[evGW0@r²SCAN] B2CSe (I-42d, #122), fixed B2CS cell: calculated min. direct gap = 1.585 eV